First-principles data

According to SevenNet-l3i5 (machine-learned potential), SnGe3Si2N8 (Pm) (+3.6% (001) biaxial strain, out-of-plane dimension fixed) has an elastic strain energy of 32.81 meV atom⁻¹ and a mean in-plane stress σ_∥ (positive = tensile) of 11.10 GPa. According to r2SCAN+rVV10, Y3BiO4Se2 (Amm2) (+1% (010) biaxial strain, out-of-plane dimension fixed) has an elastic strain energy of 1.850 meV atom⁻¹ and a mean in-plane stress σ_∥ (positive = tensile) of 2.025 GPa. At the GGA-PBEsol level, MgBi (P-6m2) (biaxial ε_∥ = +2%, (0001) plane) (remark: doubtful) shows an elastic strain energy of 3.209 meV atom⁻¹. According to GGA-PBEsol, MgCdZn2O4 (Cm) (+3% uniaxial strain along [010]) has an elastic strain energy of 3.248 meV atom⁻¹ and a tension-positive uniaxial stress of 2.744 GPa. At the PET-OMat-S+D3(BJ) (machine-learned potential) level, Mg6ZnS7 (R-3m) (+1% [0001] uniaxial strain) shows an elastic strain energy of 0.655 meV atom⁻¹ and a tension-positive uniaxial stress of 1.292 GPa. According to SevenNet-l3i5+D3(BJ) (machine-learned potential), GeSSe (P3m1) (biaxial ε_∥ = -1.6%, (0001) plane) has an elastic strain energy of 4.781 meV atom⁻¹ and a mean in-plane stress σ_∥ (positive = tensile) of -2.431 GPa. According to PET-OMat-S (machine-learned potential), TiAl (P-6m2) (biaxial ε_∥ = +3%, (0001) plane) has an elastic strain energy of 14.69 meV atom⁻¹ and a mean in-plane stress σ_∥ (positive = tensile) of 4.166 GPa. At the SevenNet-0 (machine-learned potential) level, Co4HfZrSi4 (C2/m) (uniaxial ε_[100] = -3%, ε_⊥ = 0) shows an elastic strain energy of 10.74 meV atom⁻¹ and a tension-positive uniaxial stress of -8.823 GPa.